formula	system	functional	remark	E_t − E_v (-2/-3), 4H-SiC [eV]
V_Si near the interface of SiO₂ on the polar faces of 4H-SiC	5.8 Å into the 4H-SiC from interface 1, the Si face, (0001), of 4H-SiC against SiO2, at a site bonded to 4 C	TASK	one site in one model; the same calculation in HSE06 missed its lab check	2.51